Task: estimate the PET-OMat-S (machine-learned potential) result for CoMoF6 in R-3 (remark: not the ground state).
Answer: elastic tensor component C44 34.06 GPa, Hill-averaged Poisson ratio 0.169, longitudinal sound velocity vl (polycrystalline) 3.786 km/s, aggregate shear-wave velocity VS 2.389 km/s and ΘD (elastic) 321.2 K

Q: What does PET-MAD-S 1.6 (machine-learned potential) give for GaTa2C in No. 160?
A: The elastic tensor component C44 is 116.2 GPa, the Hill-averaged Poisson ratio is 0.258, the longitudinal sound velocity vl (polycrystalline) is 4.806 km/s, the aggregate shear-wave velocity VS is 2.746 km/s and the ΘD (elastic) is 376.1 K.

Task: estimate the PET-OMat-S (machine-learned potential) result for VTiTaN3 in No. 143.
Answer: elastic tensor component C44 142.3 GPa, Hill-averaged Poisson ratio 0.273, longitudinal sound velocity vl (polycrystalline) 7.367 km/s, aggregate shear-wave velocity VS 4.118 km/s and ΘD (elastic) 624.2 K

Q: What does PET-MAD-S 1.6+D3(BJ) (machine-learned potential) give for Al7P3AsSb3 in R3m?
A: The elastic tensor component C44 is 33.11 GPa, the Hill-averaged Poisson ratio is 0.270, the calculated Vickers hardness (empirical relation) is 5.415 GPa, the longitudinal sound velocity vl (polycrystalline) is 5.660 km/s, the aggregate shear-wave velocity VS is 3.179 km/s and the ΘD (elastic) is 364.4 K.

Task: estimate the DFT (PBEsol) result for MgZrPtAg in F-43m.
Answer: elastic tensor component C44 53.12 GPa, Hill-averaged Poisson ratio 0.370, longitudinal sound velocity vl (polycrystalline) 4.330 km/s, aggregate shear-wave velocity VS 1.965 km/s and ΘD (elastic) 253.4 K

Task: estimate the PET-MAD-S 1.6 (machine-learned potential) result for SrMgGa4 in P6/mmm.
Answer: elastic tensor component C44 27.00 GPa, Hill-averaged Poisson ratio 0.336, longitudinal sound velocity vl (polycrystalline) 3.881 km/s, aggregate shear-wave velocity VS 1.929 km/s and ΘD (elastic) 231.9 K

Q: What does MACE-MPA-0 (machine-learned potential) give for ZnCu2Sc3 in No. 123?
A: The elastic tensor component C44 is 51.79 GPa, the Hill-averaged Poisson ratio is 0.250, the longitudinal sound velocity vl (polycrystalline) is 5.035 km/s, the aggregate shear-wave velocity VS is 2.905 km/s and the ΘD (elastic) is 368.1 K.

Q: What does PET-MAD-S 1.6 (machine-learned potential) give for ZnNbZr in No. 107?
A: The elastic tensor component C44 is 64.48 GPa, the Hill-averaged Poisson ratio is 0.358, the longitudinal sound velocity vl (polycrystalline) is 4.439 km/s, the aggregate shear-wave velocity VS is 2.088 km/s and the ΘD (elastic) is 265.6 K.

Q: What does PET-OMAD-S (machine-learned potential) give for Au2PtY in No. 123?
A: The elastic tensor component C44 is 26.47 GPa, the Hill-averaged Poisson ratio is 0.411, the longitudinal sound velocity vl (polycrystalline) is 3.397 km/s, the aggregate shear-wave velocity VS is 1.319 km/s and the ΘD (elastic) is 169.4 K.

Q: What does DFT (PBEsol) give for WZnMgCaO6 in No. 146?
A: The elastic tensor component C44 is 40.90 GPa, the ω_max(Γ) of the simulation cell is 776.9 1/cm, the mixing energy relative to CaZn2WO6 and CaMg2WO6 in the R3 structure is 10.47 meV/atom, the Hill-averaged Poisson ratio is 0.327, the longitudinal sound velocity vl (polycrystalline) is 5.950 km/s and the aggregate shear-wave velocity VS is 3.014 km/s.

Q: What does PET-MAD-S 1.6+D3(BJ) (machine-learned potential) give for Zn2HgMg2Se5 in No. 119?
A: The elastic tensor component C44 is 27.89 GPa, the Hill-averaged Poisson ratio is 0.334, the longitudinal sound velocity vl (polycrystalline) is 3.976 km/s, the aggregate shear-wave velocity VS is 1.985 km/s and the ΘD (elastic) is 226.7 K.

Task: estimate the hybrid DFT (HSE06) result for Hf2RuCu in Fm-3m.
Answer: elastic tensor component C44 74.51 GPa, Hill-averaged Poisson ratio 0.347, longitudinal sound velocity vl (polycrystalline) 4.387 km/s, aggregate shear-wave velocity VS 2.123 km/s and ΘD (elastic) 276.2 K

Task: estimate the PET-MAD-S 1.6 (machine-learned potential) result for Zn5SSe3Te in No. 160.
Answer: elastic tensor component C44 26.40 GPa, Hill-averaged Poisson ratio 0.286, longitudinal sound velocity vl (polycrystalline) 4.378 km/s, aggregate shear-wave velocity VS 2.395 km/s and ΘD (elastic) 278.8 K

Q: What does SevenNet-l3i5 (machine-learned potential) give for Ti2LaSi2N in No. 139?
A: The elastic tensor component C44 is 52.69 GPa and the Hill-averaged Poisson ratio is 0.361.

Task: estimate the PET-MAD-S 1.6 (machine-learned potential) result for Zn2Cd3MgO6 in No. 156.
Answer: elastic tensor component C44 18.05 GPa, Hill-averaged Poisson ratio 0.403, longitudinal sound velocity vl (polycrystalline) 5.035 km/s, aggregate shear-wave velocity VS 2.031 km/s and ΘD (elastic) 284.7 K

Q: What does DFT (LDA) give for Sc2Te3 (scandium sesquitelluride) in No. 167?
A: The elastic tensor component C44 is 36.07 GPa, the Hill-averaged Poisson ratio is 0.296, the longitudinal sound velocity vl (polycrystalline) is 4.030 km/s, the aggregate shear-wave velocity VS is 2.171 km/s and the ΘD (elastic) is 237.4 K.

Q: What does PET-OMat-S (machine-learned potential) give for Al2Mg3Se6 in No. 146?
A: The elastic tensor component C44 is 15.65 GPa, the Hill-averaged Poisson ratio is 0.285, the longitudinal sound velocity vl (polycrystalline) is 4.174 km/s, the aggregate shear-wave velocity VS is 2.290 km/s and the ΘD (elastic) is 253.1 K.

Q: What does PET-OMat-S (machine-learned potential) give for Hf2GeSb3 in P-4m2?
A: The elastic tensor component C44 is 47.33 GPa, the Hill-averaged Poisson ratio is 0.258, the longitudinal sound velocity vl (polycrystalline) is 4.081 km/s, the aggregate shear-wave velocity VS is 2.331 km/s and the ΘD (elastic) is 272.7 K.

Q: What does DFT (PBEsol) give for PbNiPtCd in No. 216?
A: The elastic tensor component C44 is 30.76 GPa and the Hill-averaged Poisson ratio is 0.452.

Task: estimate the PET-MAD-S 1.6 (machine-learned potential) result for Cu2CdTiS4 in I-42m.
Answer: elastic tensor component C44 24.04 GPa, Hill-averaged Poisson ratio 0.391, longitudinal sound velocity vl (polycrystalline) 4.897 km/s, aggregate shear-wave velocity VS 2.070 km/s and ΘD (elastic) 256.6 K

Task: estimate the AM05 result for PdLaAs in No. 216.
Answer: elastic tensor component C44 20.70 GPa, Hill-averaged Poisson ratio 0.370, longitudinal sound velocity vl (polycrystalline) 4.102 km/s, aggregate shear-wave velocity VS 1.865 km/s and ΘD (elastic) 219.1 K

Q: What does PET-OMat-S (machine-learned potential) give for TiZrNSe in No. 160?
A: The elastic tensor component C44 is 100.0 GPa, the Hill-averaged Poisson ratio is 0.259, the longitudinal sound velocity vl (polycrystalline) is 6.379 km/s, the aggregate shear-wave velocity VS is 3.640 km/s and the ΘD (elastic) is 491.8 K.

Task: estimate the DFT (PBEsol) result for InBNP in No. 160.
Answer: elastic tensor component C44 52.43 GPa, Hill-averaged Poisson ratio 0.264, longitudinal sound velocity vl (polycrystalline) 6.779 km/s, aggregate shear-wave velocity VS 3.837 km/s and ΘD (elastic) 530.4 K

Task: estimate the PET-MAD-S 1.6 (machine-learned potential) result for AgRaSF in No. 129.
Answer: elastic tensor component C44 20.95 GPa, Hill-averaged Poisson ratio 0.337, longitudinal sound velocity vl (polycrystalline) 3.255 km/s, aggregate shear-wave velocity VS 1.613 km/s and ΘD (elastic) 189.3 K